{"formula": "NiZnGa", "sg": "P42/mmc", "xc": "SevenNet-0 (machine-learned potential)", "elastic stiffness c44 [GPa]": 31.27, "ν (Hill average)": 0.371, "isotropic aggregate VP [km s⁻¹]": 4.654, "S-wave velocity of the polycrystalline material [km s⁻¹]": 2.108, "Debye temperature from elastic constants [K]": 285.7}
{"formula": "SrAg2Y", "sg": "Fm-3m", "xc": "GGA-PBEsol", "elastic stiffness c44 [GPa]": 23.96, "direction-averaged Drude plasma frequency [eV]": 5.317, "ρ0λ averaged over transport directions [10⁻¹⁶ Ω m²]": 10.30, "ν (Hill average)": 0.319, "isotropic aggregate VP [km s⁻¹]": 3.548, "S-wave velocity of the polycrystalline material [km s⁻¹]": 1.828}
{"formula": "ZrTi2Pd3Si3", "sg": "P3m1, trigonal", "xc": "PET-OMat-S (machine-learned potential)", "elastic stiffness c44 [GPa]": 52.19, "ν (Hill average)": 0.320, "isotropic aggregate VP [km s⁻¹]": 5.950, "S-wave velocity of the polycrystalline material [km s⁻¹]": 3.063, "Debye temperature from elastic constants [K]": 393.0}
{"formula": "BaCaCu2P2", "sg": "P-3m1, trigonal", "xc": "HSE", "elastic stiffness c44 [GPa]": 42.71, "ν (Hill average)": 0.211, "isotropic aggregate VP [km s⁻¹]": 5.216, "S-wave velocity of the polycrystalline material [km s⁻¹]": 3.157, "Debye temperature from elastic constants [K]": 377.1}
{"formula": "InGa3AlAs5", "sg": "R3m, rhombohedral", "xc": "PET-OMAD-S (machine-learned potential)", "elastic stiffness c44 [GPa]": 28.64, "ν (Hill average)": 0.273, "Vickers hardness predicted by an empirical model [GPa]": 4.938, "isotropic aggregate VP [km s⁻¹]": 4.556, "S-wave velocity of the polycrystalline material [km s⁻¹]": 2.545, "Debye temperature from elastic constants [K]": 293.0}
{"formula": "AgIrZn2", "sg": "I-4m2", "xc": "PET-OMat-S (machine-learned potential)", "elastic stiffness c44 [GPa]": 18.83, "ν (Hill average)": 0.422}
{"formula": "CuGeSbTe", "sg": "R3m", "xc": "SevenNet-0 (machine-learned potential)", "elastic stiffness c44 [GPa]": 6.52, "ν (Hill average)": 0.415, "isotropic aggregate VP [km s⁻¹]": 3.219, "S-wave velocity of the polycrystalline material [km s⁻¹]": 1.228, "Debye temperature from elastic constants [K]": 136.3}
{"formula": "Ta3Li2", "sg": "I4/mmm, tetragonal", "xc": "PET-OMat-S (machine-learned potential)", "elastic stiffness c44 [GPa]": 22.96, "ν (Hill average)": 0.278, "isotropic aggregate VP [km s⁻¹]": 2.867, "S-wave velocity of the polycrystalline material [km s⁻¹]": 1.589, "Debye temperature from elastic constants [K]": 201.5}
{"formula": "Ti2Si3C5", "sg": "P3m1, trigonal", "xc": "MACE-MPA-0 (machine-learned potential)", "elastic stiffness c44 [GPa]": 74.10, "ν (Hill average)": 0.301, "isotropic aggregate VP [km s⁻¹]": 9.179, "S-wave velocity of the polycrystalline material [km s⁻¹]": 4.898, "Debye temperature from elastic constants [K]": 720.2}
{"formula": "ScTiFe4", "sg": "F-43m, cubic", "xc": "GGA-PBEsol", "remark": "doubtful", "elastic stiffness c44 [GPa]": 93.63, "maximum atom-resolved spin moment [μ_B]": 1.668, "ν (Hill average)": 0.289, "isotropic aggregate VP [km s⁻¹]": 6.214, "S-wave velocity of the polycrystalline material [km s⁻¹]": 3.386, "Debye temperature from elastic constants [K]": 480.4}
{"formula": "HfWN2", "sg": "P-6m2, hexagonal", "xc": "PET-OMAD-S (machine-learned potential)", "elastic stiffness c44 [GPa]": 56.99, "ν (Hill average)": 0.362, "isotropic aggregate VP [km s⁻¹]": 5.231, "S-wave velocity of the polycrystalline material [km s⁻¹]": 2.434, "Debye temperature from elastic constants [K]": 353.0}
{"formula": "alpha-AlF3", "sg": "R-3c", "xc": "PET-OMAD-S (machine-learned potential)", "elastic stiffness c44 [GPa]": 64.40, "frequency of the highest optical mode at Γ in the computed cell [cm-1]": 686.3, "ν (Hill average)": -0.022, "isotropic aggregate VP [km s⁻¹]": 5.996, "S-wave velocity of the polycrystalline material [km s⁻¹]": 4.284, "Debye temperature from elastic constants [K]": 617.3}
{"formula": "ZnTiTeO6", "sg": "P312", "xc": "SevenNet-0 (machine-learned potential)", "elastic stiffness c44 [GPa]": 25.19, "ν (Hill average)": 0.347, "isotropic aggregate VP [km s⁻¹]": 5.552, "S-wave velocity of the polycrystalline material [km s⁻¹]": 2.685, "Debye temperature from elastic constants [K]": 396.9}
{"formula": "Nb4InC2O", "sg": "P-6m2, hexagonal", "xc": "SevenNet-l3i5 (machine-learned potential)", "elastic stiffness c44 [GPa]": 52.06, "ν (Hill average)": 0.350, "isotropic aggregate VP [km s⁻¹]": 6.032, "S-wave velocity of the polycrystalline material [km s⁻¹]": 2.894, "Debye temperature from elastic constants [K]": 401.3}
{"formula": "La2Ni2GaAs", "sg": "P-6m2, hexagonal", "xc": "SevenNet-l3i5 (machine-learned potential)", "elastic stiffness c44 [GPa]": 29.49, "ν (Hill average)": 0.381, "isotropic aggregate VP [km s⁻¹]": 3.991, "S-wave velocity of the polycrystalline material [km s⁻¹]": 1.749, "Debye temperature from elastic constants [K]": 212.6}
{"formula": "Co8Al3C", "sg": "P422", "xc": "PET-OMat-S (machine-learned potential)", "elastic stiffness c44 [GPa]": 25.43, "ν (Hill average)": 0.409, "isotropic aggregate VP [km s⁻¹]": 5.181, "S-wave velocity of the polycrystalline material [km s⁻¹]": 2.036, "Debye temperature from elastic constants [K]": 305.4}